## gaseous Ru(CO)2(CNMe)⁻, doublet, anion of: dicarbonyl(methyl isocyanide)ruthenium
ωB97X-D3(BJ) results
Ru partial atomic charge (Hirshfeld): 0.03 e
least positive net Hirshfeld charge on one coordinated CO: -0.36 e
max. signed Hirshfeld charge on one CO ligand: -0.30 e
Hirshfeld charge on the methyl isocyanide ligand: -0.37 e
Hirshfeld spin population on the Ru atom: 0.62
minimum Hirshfeld spin population on a single CO ligand: 0.12

## gaseous Ru(CNMe)⁺, quartet, cation of: (methyl isocyanide)ruthenium
ωB97X-D3(BJ) results
Ru partial atomic charge (Hirshfeld): 0.72 e
Hirshfeld charge on the methyl isocyanide ligand: 0.28 e
Hirshfeld spin population on the Ru atom: 2.94
Hirshfeld spin population on the methyl isocyanide ligand: 0.06